Calculated properties

HSE06-D3(BJ)//r²SCAN+rVV10 gives the etch step (*O)2Si(OH)2 + H2O(g) → (*O)Si(OH)3 + *OH (H2O breaking the Si-O back bond, with a neighbouring group of the surface as the proton's relay; once the site has reacted with 1 H2O) on amorphous SiO2 terminated with free OH groups at 1.4 per nm² (at the Si that starts bonded to O at 1.61, O at 1.62, O at 1.63 and O at 1.63 Å, whose 1.63 Å bond breaks, 1.45 nm² cell) (remark: r2SCAN+rVV10 missed its lab check on barriers; one patch of a glass that a learned potential made; one site of one small amorphous model; the surface is metastable, as it has a lower form) an activation energy from the adsorbed state of 2.61 eV, a transition-state energy relative to the separated reactants of 2.03 eV and a reverse barrier of 2.22 eV.